First-principles data

cubic AlAs₈Ga₇ (space group F4̄3m), Er incorporated on the Ga sublattice (Er_{Ga}), an ordered alloy, on the 24g site with 4 As neighbours at a mean 2.46 Å, in the growth that favours it most, with chemical potentials relative to the elements of -2.62 eV for Er and 0 eV for Ga by r2SCAN with HSE06 band edges (remark: the guest's 4f shell is frozen; not checked against measurements) → defect formation energy ΔH_D,q (q = 0, E_F = E_V) 2.18 eV, defect formation energy at mid-gap 2.18 eV
YAG (Y3Al5O12) (space group Ia-3d), Ba on Al's site, on the 24d site with 4 O neighbours at a mean 1.77 Å, in the growth that favours it most, with chemical potentials relative to the elements of -5.18 eV for Ba and -6.85 eV for Al by r2SCAN with HSE06 band edges (remark: not converged with the cell's size; not checked against measurements) → defect formation energy ΔH_D,q (q = +1, E_F = E_V) 4.02 eV